Calculated properties

Formula & Space group & System & Method & Result \\
\hline
Ge₂Si₅Sn₇ & Imm2 & Al_Sn center (site 6 of 7), 1-in-14 replacement & r2SCAN & unit-cell parameter a 4.165 angstrom; unit cell dimension b 4.238 angstrom; unit cell dimension c 42.95 angstrom; mean distance between the dopant and its 4 nearest neighbours 2.575 angstrom; relative variation of the volume per atom -1.335 % \\
ordered Sr₀.₃₇₅Ca₀.₆₂₅ & Cmmm & Y_Sr center (next to 10 Ca and 2 Sr), x_Y = 16.7% & r2SCAN & unit-cell parameter a 11.37 angstrom; unit cell dimension b 11.51 angstrom; unit cell dimension c 5.654 angstrom; mean distance between the dopant and its 12 nearest neighbours 3.943 angstrom; relative variation of the volume per atom -3.560 % \\
enargite-type Cu₃S₄Sb & - & Ti_Sb center, 1-in-4 replacement & r2SCAN & unit-cell parameter a 7.500 angstrom; unit cell dimension b 6.504 angstrom; unit cell dimension c 6.255 angstrom; mean distance between the dopant and its 4 nearest neighbours 2.303 angstrom; relative variation of the volume per atom -1.435 % \\
A15 Nb3Al & Pm-3n & Ta substituting for Nb, 1 in 24 & r2SCAN & unit-cell parameter a 5.180 angstrom; mean distance between the dopant and its 14 nearest neighbours 2.999 angstrom; relative variation of the volume per atom 0.060 % \\
Ag₂GeMgO₄ & I4̄ & Au_Mg center, 1-in-4 replacement & r2SCAN & unit-cell parameter a 5.031 angstrom; unit cell dimension c 8.814 angstrom; mean distance between the dopant and its 4 nearest neighbours 2.300 angstrom; relative variation of the volume per atom 1.443 % \\
AsFO & P2₁/c & - & HSE06+D3 & unit-cell parameter a 5.165 angstrom; unit cell dimension b 4.577 angstrom; unit cell dimension c 9.312 angstrom \\
cubic perovskite F₃MgTl & - & Pb_Tl center, 1-in-8 replacement & r2SCAN & unit-cell parameter a 4.083 angstrom; mean distance between the dopant and its 12 nearest neighbours 2.820 angstrom; relative variation of the volume per atom 0.177 % \\
Au₈InSn₂ & C2/m & - & PBEsol & unit-cell parameter a 15.09 angstrom; unit cell dimension b 4.137 angstrom; unit cell dimension c 6.813 angstrom; mass density 15.68 g cm⁻³; nearest-neighbor distance averaged over all atoms 2.880 angstrom; conventional unit cell angle β 106.2 ° \\
Al₂SeTe₃Zn & P1 & Ga_Al center (site 2 of 2), x_Ga = 25% & HSE06 & unit-cell parameter a 5.945 angstrom; unit cell dimension b 5.962 angstrom; unit cell dimension c 7.132 angstrom; mean distance between the dopant and its 4 nearest neighbours 2.590 angstrom; relative variation of the volume per atom -0.053 % \\
AuKSe & Cmcm & Zn_Au center, 1-in-8 replacement & r2SCAN & unit-cell parameter a 6.522 angstrom; unit cell dimension b 8.276 angstrom; unit cell dimension c 6.626 angstrom; mean distance between the dopant and its 2 nearest neighbours 2.481 angstrom; relative variation of the volume per atom -0.682 % \\
AlPdPt₂ & P4/mbm & - & PBEsol & unit-cell parameter a 5.334 angstrom; unit cell dimension c 4.097 angstrom \\
PbSnS2 & P3m1 & Sb substituting for Pb, 1 in 9 & r2SCAN+rVV10 & unit-cell parameter a 3.967 angstrom; unit cell dimension c 7.863 angstrom; mean distance between the dopant and its 3 nearest neighbours 2.501 angstrom; relative variation of the volume per atom -0.072 % \\
SrO2 & Cmcm & Y substituting for Sr, 1 in 12 & r2SCAN & unit-cell parameter a 5.207 angstrom; unit cell dimension b 8.135 angstrom; unit cell dimension c 4.846 angstrom; mean distance between the dopant and its 8 nearest neighbours 2.384 angstrom; relative variation of the volume per atom -1.553 % \\
orthorhombic yttrium orthoaluminate & - & P_O center (4-fold site), x_P = 8.33% & r2SCAN & unit-cell parameter a 5.336 angstrom; unit cell dimension b 7.901 angstrom; unit cell dimension c 5.268 angstrom; mean distance between the dopant and its 2 nearest neighbours 2.287 angstrom; relative variation of the volume per atom 9.118 % \\
Hf3Zn2In & P4/mmm & - & r2SCAN & unit-cell parameter a 3.039 angstrom; unit cell dimension c 12.29 angstrom; mass density 11.43 g cm⁻³; nearest-neighbor distance averaged over all atoms 2.891 angstrom; closest atom–atom distance 2.855 angstrom \\
Cd2SnBr6 & C2/m & - & r2SCAN+D3(BJ) & unit-cell parameter a 17.22 angstrom; unit cell dimension b 4.074 angstrom; unit cell dimension c 8.029 angstrom \\